Simulation summary

Task: estimate the r2SCAN ΔSCF on r2SCAN+rVV10 geometries result for a Si atom (in Cl5Si2; bonded to 3 Cl and Si) of reacted Si2Cl6 (split into Cl5Si2 (on Ni) and Cl (on Al and Ni)) on bare NiAl(110) (coverage 1.08 per nm²) (remark: its lab check passed, but had no case like this; other products may be lower).
Answer: Si 2p3/2 binding energy (referenced to the Fermi level, calibrated to one measured line) 102.23 eV

Q: What does PBE0-D3(BJ)/SMD//B3LYP-D4 give for the aqueous cleavage of the Si-O bond of Si(OH)3-OSn(OH)3 (a cluster model of a silicate of Sn) by H3PO4 (3 further explicit waters, etchant at 1 mol/L, an alternative to the lowest path found, associative path) (remark: this method missed its lab check; the metal has fewer neighbors than in many solids, so may react far more easily than its film; the metal may hold too few waters; forms with a further bridge, which can be much lower, were left out)?
A: The effective activation Gibbs energy at 25 °C (maximum rise above the lowest preceding minimum, reactants included) is 55.5 kJ/mol.

Task: estimate the RPBE//r2SCAN+rVV10 result for the reaction GeH4(g) + Cl* → H* + GeH3Cl(g) (exchange with a surface group; the two bonds swap partners) at a surface Si atom on Cl-covered Si(001)-2×1, strained by −3.0% in its plane (2.22 nm² cell) (remark: not checked against measurements).
Answer: transition-state energy relative to the adsorbed state 2.24 eV, energy of the transition state above the separated reactants 2.32 eV and reverse activation energy from the adsorbed products 1.07 eV

Task: estimate the r2SCAN result for substoichiometric polar Pca2_1 HfO2 with uncompensated oxygen vacancies occupying 3.12% of the O sublattice ((111) film at +2% biaxial strain, Hf32O62 cell) (remark: not checked against measurements).
Answer: εr^S (static, mean) 24.2, κ along the surface normal of the film (static, fixed strain) 22.3, average ion-clamped dielectric constant ε∞ 5.05, static dielectric constant along the long a axis at fixed strain 20.7, clamped static relative permittivity along b 26.5 and clamped static relative permittivity along the polar axis c 25.5